Computed values

When Zr$_{Y}$ in monoclinic yttrium scandium nitride (Y$_5$ScN$_6$) (space group C2/m, No. 12) (4g site at (0, 0.34, 0), under growth conditions most favorable to the defect) is calculated with r²SCAN with HSE06 band edges (remark: Its formation energy is below zero at every Fermi level, so either the crystal takes up this defect in bulk, or a competing phase that would limit it isn't listed), the formation energy with the Fermi level at midgap is -0.84 eV. When O$_{P}$ in tetragonal Cd$_2$GeSiP$_4$ (space group I$\bar{4}$, No. 82) (Δμ at the growth limit of lowest defect ΔH$_f$) is calculated with r²SCAN with HSE06 band edges, the formation energy with the Fermi level at midgap is 2.26 eV. When As on Si's site in FeSi-type RuSi (space group P213) (in the growth that favours it most) is calculated with r²SCAN with HSE06 band edges (remark: further charges may be stable), the formation energy with the Fermi level at midgap is 0.70 eV. We ran r²SCAN+rVV10 with HSE06 band edges on interstitial Te in Bi2O2(TeO3) (space group Aem2) (in the growth that favours it most) and found that its formation energy with the Fermi level at midgap is 2.08 eV. When V$_{S}$ in tetragonal Ag$_2$BeSiS$_4$ (space group I$\bar{4}$, No. 82) (Δμ at the growth limit of lowest defect ΔH$_f$) is calculated with r²SCAN with HSE06 band edges (remark: further charges may be stable), the formation energy with the Fermi level at midgap is 1.95 eV. We ran r²SCAN+rVV10 with HSE06 band edges on O$_{As}$ in chalcopyrite CdSnAs$_2$ (Δμ at the growth limit of lowest defect ΔH$_f$) and found that its formation energy with the Fermi level at midgap is 1.37 eV. We ran r²SCAN+rVV10 with HSE06 band edges on Mg$_{In}$ in monoclinic Ag$_2$In$_2$TeSe$_3$ (space group C2, No. 5) (Δμ at the growth limit of lowest defect ΔH$_f$) and found that its formation energy with the Fermi level at midgap is 0.79 eV. We ran r²SCAN+rVV10 with HSE06 band edges on F on O's site in C20H14N2O2 (space group P-1) (site 2i at 0.41 0.47 0.73, in equilibrium with the phases into which the crystal would decompose) (remark: further charges may be stable) and found that its formation energy with the Fermi level at midgap is 1.65 eV. We ran r²SCAN with HSE06 band edges on Li$_{Sr}$ in monoclinic SrHg$_2$O$_2$Cl$_2$ (space group P2$_1$/c, No. 14) (atomic chemical potentials pinned by the products of host decomposition) (remark: further charges may be stable) and found that its formation energy with the Fermi level at midgap is 1.65 eV. When N$_{O}$ in delafossite LaCuO$_2$ (Δμ at the growth limit of lowest defect ΔH$_f$) is calculated with r²SCAN with HSE06 band edges, the formation energy with the Fermi level at midgap is 3.71 eV. When V$_{N}$ in tetragonal ZnBeGe$_2$N$_4$ (space group I$\bar{4}$, No. 82) (atomic chemical potentials pinned by the products of host decomposition) is calculated with r²SCAN with HSE06 band edges, the formation energy with the Fermi level at midgap is 1.63 eV. When Sr$_{Ag}$ in orthorhombic BaAgP$_3$O$_9$ (space group P2$_1$2$_1$2$_1$, No. 19) (Δμ at the growth limit of lowest defect ΔH$_f$) is calculated with r²SCAN with HSE06 band edges (remark: further charges may be stable), the formation energy with the Fermi level at midgap is 1.77 eV. When La on Ca's site in CaMgGe2O6 (space group C2/c) (in the growth that favours it most) is calculated with r²SCAN with HSE06 band edges, the formation energy with the Fermi level at midgap is -0.52 eV. When V$_{O}$ in tetragonal HfGeO$_4$ (space group I4$_1$/a, No. 88) (Δμ at the growth limit of lowest defect ΔH$_f$) is calculated with r²SCAN with HSE06 band edges (remark: further charges may be stable), the formation energy with the Fermi level at midgap is 1.60 eV. We ran r²SCAN+rVV10 with HSE06 band edges on S$_{P}$ in monoclinic CdSbP (space group C2, No. 5) (Δμ at the growth limit of lowest defect ΔH$_f$) and found that its formation energy with the Fermi level at midgap is 1.04 eV. When interstitial H in Na2BeSiO4 (space group P21/c) (in the growth that favours it most) is calculated with r²SCAN with HSE06 band edges, the formation energy with the Fermi level at midgap is 1.48 eV. When Te vacancy in GeSb2Te4 (space group R3m) (site 3a at 0 0 0.44, in the growth that favours it most) is calculated with r²SCAN+rVV10 with HSE06 band edges (remark: further charges may be stable), the formation energy with the Fermi level at midgap is 1.58 eV. When F on O's site in TiSn9O20 (space group C2/m) (site 4i at 0.06 0 0.25, in the growth that favours it most) is calculated with r²SCAN with HSE06 band edges (remark: further charges may be stable), the formation energy with the Fermi level at midgap is -1.05 eV. We ran r²SCAN+rVV10 with HSE06 band edges on interstitial S in Mg2TeS (space group P3m1) (in the growth that favours it most) (remark: further charges may be stable) and found that its formation energy with the Fermi level at midgap is 2.26 eV. We ran r²SCAN with HSE06 band edges on H$_{i}$ in cubic magnesium sulfide (MgS) (space group F$\bar{4}$3m, No. 216) (Δμ at the growth limit of lowest defect ΔH$_f$) and found that its formation energy with the Fermi level at midgap is 2.06 eV. We ran r²SCAN with HSE06 band edges on Mg$_{Ca}$ in rhombohedral calcium magnesium selenide (CaMgSe$_2$) (space group R$\bar{3}$m, No. 166) (Δμ at the growth limit of lowest defect ΔH$_f$) and found that its formation energy with the Fermi level at midgap is 0.08 eV. When Li$_{Mg}$ in trigonal Mg$_2$SiO$_4$ (space group P$\bar{3}$m1, No. 164) (Wyckoff position 3f (0.5, 0, 0.5), growth conditions most favorable for the defect) is calculated with r²SCAN with HSE06 band edges (remark: further charges may be stable), the formation energy with the Fermi level at midgap is 0.04 eV. When H$_{i}$ in M'-YTaO$_4$ (Δμ at the growth limit of lowest defect ΔH$_f$) is calculated with r²SCAN with HSE06 band edges, the formation energy with the Fermi level at midgap is 0.84 eV. We ran r²SCAN with HSE06 band edges on Ge$_{Y}$ in hexagonal Y$_3$CuGeSe$_7$ (space group P6$_3$, No. 173) (Δμ at the growth limit of lowest defect ΔH$_f$) (remark: further charges may be stable) and found that its formation energy with the Fermi level at midgap is 0.69 eV.